We ran PBEsol on LaScInN$_3$ in P2/m and found that its polycrystalline shear wave velocity is 3.296 km s⁻¹ and its Debye temperature derived from elastic moduli is 454.1 K.
We ran PET-OMat-S (machine-learned potential) on MgZn$_7$Si$_4$ in P-43m and found that its polycrystalline shear wave velocity is 2.083 km s⁻¹ and its Debye temperature derived from elastic moduli is 267.6 K.
We ran PBEsol on Y$_3$CoNi$_2$ in P4/mmm and found that its polycrystalline shear wave velocity is 2.419 km s⁻¹ and its Debye temperature derived from elastic moduli is 306.0 K.
When Pd5Ni in P4/mmm is calculated with PBEsol, the polycrystalline shear wave velocity is 2.411 km s⁻¹ and the Debye temperature derived from elastic moduli is 335.4 K.
We ran PET-OMAD-S (machine-learned potential) on PbMg$_4$TeS$_2$Se$_2$ in Cm and found that its polycrystalline shear wave velocity is 2.475 km s⁻¹ and its Debye temperature derived from elastic moduli is 291.9 K.
We ran PBEsol on In$_3$Ga$_3$Sb$_2$As$_4$ in Cm and found that its polycrystalline shear wave velocity is 2.273 km s⁻¹ and its Debye temperature derived from elastic moduli is 250.5 K.
When Cs$_2$CaI$_3$Cl in Immm is calculated with PET-MAD-S 1.6 (machine-learned potential), the polycrystalline shear wave velocity is 1.324 km s⁻¹ and the Debye temperature derived from elastic moduli is 122.3 K.
When Sc2NiP in Amm2 is calculated with PBEsol, the polycrystalline shear wave velocity is 3.912 km s⁻¹ and the Debye temperature derived from elastic moduli is 510.6 K.